Q: What does transition-state theory with Eckart tunneling on ωB97M-V//ωB97X-D3(BJ) give for the reaction of SiH2Cl2 with CH3CH(CH3)OH to form SiHCl2OCH(CH3)2 and H2 in the gas phase (remark: this method missed its lab check on rates)?
A: The log10 of the high-pressure-limit rate constant (cm³ molecule⁻¹ s⁻¹) at 100 °C is -29.4, the log10 of the high-pressure-limit rate constant (cm³ molecule⁻¹ s⁻¹) at 200 °C is -26.5, the log10 of the high-pressure-limit rate constant (cm³ molecule⁻¹ s⁻¹) at 300 °C is -24.6 and the log10 of the high-pressure-limit rate constant (cm³ molecule⁻¹ s⁻¹) at 400 °C is -23.2.

Q: What does transition-state theory with Eckart tunneling on PBE0-D3(BJ)//ωB97X-D3(BJ) give for the gas-phase ligand exchange SiH3N(CH3)2 + Al(C2H5)3 → SiH3CH2CH3 + Al(N(CH3)2)(C2H5)2 (remark: not checked against measurements; overstated, as the saddle lies below the reactants)?
A: The log10 of the high-pressure-limit rate constant (cm³ molecule⁻¹ s⁻¹) at 100 °C is -17.0, the log10 of the high-pressure-limit rate constant (cm³ molecule⁻¹ s⁻¹) at 200 °C is -17.0, the log10 of the high-pressure-limit rate constant (cm³ molecule⁻¹ s⁻¹) at 300 °C is -16.9 and the log10 of the high-pressure-limit rate constant (cm³ molecule⁻¹ s⁻¹) at 400 °C is -16.8.